First-principles data

- tetragonal spinel FeCr2O4: r²SCAN+U largest atomic moment 3.32 μB, magnetisation 0.31 T, lead of parallel spins over the best other order -38 meV per magnetic atom [experiment: FeCr2O4 (spinel, Fd-3m): saturation moment per atom 0.11 μB]
- NaMnSb (space group P4/nmm): PBE largest atomic moment 3.73 μB, magnetisation 0.00 T, lead of parallel spins over the best other order -337 meV per magnetic atom [experiment: ordered moment 4.08 μB (PbFCl type, for Mn, extrapolated to 0 K)]
- MnBr2·2H2O (space group C2/m): r²SCAN+rVV10 largest atomic moment 4.14 μB, magnetisation 0.00 T, lead of parallel spins over the best other order -7 meV per magnetic atom
- Ca1 Co2 F7 Na1 (space group Imma): r²SCAN+U largest atomic moment 2.63 μB, magnetisation 0.00 T, lead of parallel spins over the best other order -14.7 meV per magnetic atom
- Co2 Fe1 O4 (space group Imma): r²SCAN+U largest atomic moment 3.98 μB, magnetisation 0.33 T, lead of parallel spins over the best other order -79 meV per magnetic atom [experiment: Co2 Fe1 O4 (spinel, Fd-3m): saturation moment per atom 0.143 μB]
- Cl4 Mn1 Na1 (space group Fdd2): r²SCAN+U largest atomic moment 3.77 μB, magnetisation 0.32 T, lead of parallel spins over the best other order 7 meV per magnetic atom
- Mn1 Rb2 S4 (space group I4_1/amd): r²SCAN largest atomic moment 4.05 μB, magnetisation 0.00 T, lead of parallel spins over the best other order -49 meV per magnetic atom
- CrO2 (space group I4/m): r²SCAN+U largest atomic moment 1.88 μB, magnetisation 0.67 T, size of the spin polarisation at Fermi level 100 %, lead of parallel spins over the best other order 62 meV per magnetic atom [experiment: CrO2 (P42/mnm): saturation magnetisation 0.65 T (293 K)]
- F1 O1 Ti1 (space group Pmn2_1): r²SCAN largest atomic moment 0.67 μB, magnetisation 0.34 T, lead of parallel spins over the best other order 1 meV per magnetic atom
- Ni1 Se1 (space group P6_3/mmc): r²SCAN largest atomic moment 1.16 μB, magnetisation 0.00 T, lead of parallel spins over the best other order -210 meV per magnetic atom
- As4 Ca2 Eu1 Pd4 (space group Pmmm): r²SCAN largest atomic moment 6.74 μB, magnetisation 0.00 T, size of the spin polarisation at Fermi level 0.0 %, lead of parallel spins over the best other order -7 meV per magnetic atom
- Al1 Cr1 O3 (space group R3c): r²SCAN largest atomic moment 2.45 μB, magnetisation 0.77 T, lead of parallel spins over the best other order 8 meV per magnetic atom
- Co1 K2 Mn1 O4 (space group I-4): r²SCAN+U largest atomic moment 3.06 μB, magnetisation 0.00 T, size of the spin polarisation at Fermi level 100 %
- F2 Li1 O2 Ru1 (space group P-42_1m): r²SCAN largest atomic moment 1.19 μB, magnetisation 0.00 T, lead of parallel spins over the best other order -218 meV per magnetic atom
- Fe3Pd (space group R-3m): r²SCAN largest atomic moment 3.01 μB, magnetisation 2.04 T, size of the spin polarisation at Fermi level 47 %, lead of parallel spins over the best other order 168 meV per magnetic atom
- Co1 Rh1 Si1 Ti1 (space group F-43m): r²SCAN+rVV10 largest atomic moment 1.59 μB, magnetisation 0.46 T, size of the spin polarisation at Fermi level 100 %, lead of parallel spins over the best other order 32 meV per magnetic atom
- K3Cu2F7 (space group Immm): HSE06 largest atomic moment 0.82 μB, magnetisation 0.00 T
- As2 Ir1 La2 (space group P6_3/mmc): r²SCAN largest atomic moment 0.14 μB, magnetisation 0.02 T, size of the spin polarisation at Fermi level 27 %, lead of parallel spins over the best other order 4 meV per magnetic atom
- CaFeF6 (space group P-1): r²SCAN+U (remark: the magnetic order is undecided) largest atomic moment 3.29 μB, magnetisation 0.42 T, lead of parallel spins over the best other order -0.1 meV per magnetic atom
- Mn1 N1 Rh2 (space group I4/mmm): PBE largest atomic moment 2.39 μB, magnetisation 0.55 T, size of the spin polarisation at Fermi level 17 %, lead of parallel spins over the best other order 16 meV per magnetic atom
- Co5H (space group I4/m): PBE largest atomic moment 1.55 μB, magnetisation 1.60 T, size of the spin polarisation at Fermi level 72 %, lead of parallel spins over the best other order 132 meV per magnetic atom
- Al4 Co3 Fe2 W1 (space group R-3m): r²SCAN largest atomic moment 1.24 μB, magnetisation 0.00 T, size of the spin polarisation at Fermi level 0.0 %, lead of parallel spins over the best other order -23 meV per magnetic atom
- F6 K1 Mo1 (space group P4_2/mcm): PBE largest atomic moment 0.51 μB, magnetisation 0.00 T, lead of parallel spins over the best other order -1 meV per magnetic atom
- Fe4 Na1 S2 (space group P4_2/mnm): r²SCAN largest atomic moment 2.88 μB, magnetisation 1.34 T, size of the spin polarisation at Fermi level 60 %, lead of parallel spins over the best other order 16 meV per magnetic atom
- Cr1 Ge1 O4 (space group I4_1/a): r²SCAN+U (remark: the magnetic order is undecided) largest atomic moment 1.82 μB, magnetisation 0.41 T
- Mn7 O9 Pb2 (space group Imm2): r²SCAN+U (remark: the magnetic order is undecided) largest atomic moment 4.00 μB, magnetisation 0.21 T, lead of parallel spins over the best other order -160 meV per magnetic atom
- NiI2Br2 (space group C2/m): r²SCAN+rVV10 largest atomic moment 1.50 μB, magnetisation 0.00 T, lead of parallel spins over the best other order -10 meV per magnetic atom
- F6 Mn1 Si1 (space group R-3): HSE06 largest atomic moment 4.32 μB, magnetisation 0.00 T, lead of parallel spins over the best other order -1 meV per magnetic atom
- Cr1 F1 Li1 O4 V1 (space group P-1): r²SCAN+U largest atomic moment 2.39 μB, magnetisation 0.00 T, lead of parallel spins over the best other order -1 meV per magnetic atom
- F18 V5 (space group C2/m): r²SCAN+U (remark: the magnetic order is undecided) largest atomic moment 1.53 μB, magnetisation 0.14 T, lead of parallel spins over the best other order 0.0 meV per magnetic atom
- Ag1 O4 S1 (space group Ibam): r²SCAN largest atomic moment 0.39 μB, magnetisation 0.00 T, lead of parallel spins over the best other order -54 meV per magnetic atom
- KFeF5 (space group P4/mmm): r²SCAN+U largest atomic moment 3.26 μB, magnetisation 0.00 T, lead of parallel spins over the best other order -101 meV per magnetic atom